Computed values

Sc5RhAg4 [P4/mmm, #123] by r2SCAN (remark: doubtful) → density of states within about 0.2 eV of the Fermi level 0.727 states/eV per atom
Zr8C3N2(110) slab [C2/m, #12], film thickness 11.1 Å by HISS → work function 3.11 eV
NbTeSeI2 [C2/m, #12], 2D sheet, thickness 1 layer by HSE06+D3 → ionization energy 5.42 eV
Cs2AuBi [Cmcm], Te substituting for Bi, 1 in 8 by r2SCAN+rVV10 → substitution energy -0.42 eV
delafossite YCuO2 [R-3m] by LC-ωPBE → theoretical widest gap near the Fermi level 9.068 eV, theoretical gap between filled and empty levels 9.068 eV; vs experiment: YCuO2 (phase not stated): optical gap 3.5 eV
Ti3B4(100) slab [Immm, #71], film thickness 7.6 Å by MS-PBEl → theoretical band gap 0.00 eV
ScNiAlN [P4/nmm, #129] by PBEsol+DMFT → largest lasting moment of a d shell in the paramagnet 0.067 μB, largest instantaneous moment of a d shell 0.945 μB, mass enhancement of the quasiparticles 1.182
WSnS4 [Pmmn, #59], 2D sheet, 3-layer slab by optB86b-vdW → work function 6.06 eV
BaAg2BiAs(100) slab [P4/nmm, #129], film thickness 7.0 Å by PBEsol → mean distance to the nearest neighbour 2.798 Å, distance between the film's outermost nuclei 5.069 Å, shortest distance between two atoms 2.588 Å
PuI3 (plutonium(III) iodide) [Cmcm, #63] by optPBE-vdW → largest spin moment on one atom 5.139 μB
ordered PbS0.25Te0.75(100) slab [C2/m, #12], film thickness 14.5 Å by r2SCAN → electron affinity 4.11 eV
BaAuGa2(001) slab [Cmcm, #63], film thickness 10.8 Å by HSE06 → work function 3.09 eV
Ta5Mo [P-3m1], (10-10) surface, 4.0 Å film by PBEsol → theoretical band gap 0.00 eV
Ba2PdO2F2 [I4/mmm, #139], Rb_Ba center, 1 out of 10 by BLYP → density of states within about 0.4 eV of the Fermi level 0.480 states/eV per atom
MgYPd4Sn2(11-20) slab [R-3m, #166], film thickness 11.5 Å by r2SCAN → theoretical band gap 0.00 eV
NaBH3(110) slab [P-1, #2], film thickness 11.2 Å by HISS → theoretical smallest direct gap 6.048 eV
CdHg5S6 [P1, #1], Hg_S^0 center (next to 2 Hg), 24-atom cell, chemical potentials of the pure elements by rVV10 → formation energy 1.73 eV
CuBC4N4 (copper(I) tetracyanoborate) [P-43m, #215], Hf_Cu center, 1 out of 4 by SCAN+rVV10 (remark: doubtful: it includes the strain energy of another functional's geometry) → substitution energy 0.63 eV
NH4At(110) slab [P-43m, #215], film thickness 12.3 Å by LDA → ionization energy 5.01 eV
Cu2ZnSiSTe3 [Cm, #8], Cd_Zn center, 1 out of 4 by r2SCAN → theoretical widest gap near the Fermi level 0.584 eV, theoretical gap between filled and empty levels 0.584 eV
ordered SnSi2.5Ge0.5C3 [R3m, #160], N_C center (site 4 of 6), 1 out of 18 by HSEsol (remark: doubtful: the cell isn't fully relaxed) → density of states within about 0.4 eV of the Fermi level 0.103 states/eV per atom
TiGeSe4 [I41/a, #88] by WC → theoretical band gap 0.00 eV
CsHg2GaSe4 [I222], (001) surface, 4.6 Å film by r2SCAN → ionization energy 5.68 eV
TlPbBr3 [Cmcm, #63], S_Br center (2-fold site), 1 out of 18 by r2SCAN+rVV10 → net spin moment of the cell 1 μB, largest spin moment on one atom 0.293 μB